With DFT (r2SCAN), we obtain for AlB2-type NbB2 in P6/mmm a volumetric mass density of 6.86 g cm⁻³, a formation energy with respect to competing phases of 2 meV atom⁻¹, an atomization energy per atom of 7.00 eV/atom and a N(EF) of 0.33 per eV per atom. In experiments on it, the density is 6.98 g/cm³ (hexagonal) and the cohesive energy is 480.3 kcal/mol (derived from formation enthalpy at 298 K).
With DFT (r2SCAN), we obtain for KNb2O4F2 in P3_221 a net magnetic moment μ of 0.00 μB per atom.
With HSE06 with spin-orbit coupling, we obtain for Bi2PTe3I3 in P31m an overall single-axis fraction of the CBM spin texture (HSE06) of 50 %, a valley splitting Δv of the valence band edge at the HSE06 level of 0.000 meV and a difference between the minimum direct gap and the fundamental gap (HSE06+SOC) of 0.01 eV.
Calculations on Ge3N4 in I-43d with hybrid DFT (HSE06) yield a calculated Eg^dir of 3.46 eV.
Calculations on TlScSe2 in P63/mmc (temperature: 300) with Boltzmann equation in r2SCAN yield a κl,avg (300 K, phonon BTE, r2SCAN) of 1.62 W/m·K, a lowest principal lattice thermal conductivity at room temperature from the phonon Boltzmann equation with r2SCAN force constants of 1.04 W/m·K, a ratio of maximum to minimum directional lattice thermal conductivity at room temperature from the Boltzmann transport equation with the r2SCAN functional of 1.85, a ⟨Γ/ω⟩ (phonon BTE, r2SCAN, 300 K) of 4.70 % and an off-diagonal fraction κOD/κL at room temperature (BTE, r2SCAN) of 6.00 %.
With hybrid DFT (HSE06), we obtain for NaCu2AsS4 in Pmn2_1 a calculated energy band gap of 1.89 eV.
Calculations on Sr2AgCu2V3O12 in I4_1/a with r2SCAN+U yield a volumetric mass density of 4.91 g cm⁻³ and a formation energy with respect to competing phases of 31 meV atom⁻¹.
With r2SCAN+rVV10, we obtain for BiGa2Ge4SbTe12 in P1 an atomic volume of 31.2 Å³ per atom.